First-principles data

Crystal & Symmetry & System & Theory & Result & lab value \\
\hline
tetragonal perovskite barium titanate & - & - & GW (G0W0 from PBE) & calculated band gap 3.35 eV & band gap 3.3 eV (n-type) \\
Co4La2Mg17 & I-42m & - & DFT-PBE & lattice constant a 9.821 Å; lattice constant c 9.928 Å & - \\
Al3ScC3 & P63/mmc & +0.5% uniaxial strain along [0001] & DFT (r2SCAN) & energy relative to the unstrained cell 0.257 meV/atom; uniaxial stress, positive in tension 1.545 GPa & - \\
W2MoSi6 & C222 & -1.2% biaxial strain in the (100) plane & hybrid DFT (HSE06) & calculated band gap 0.28 eV & - \\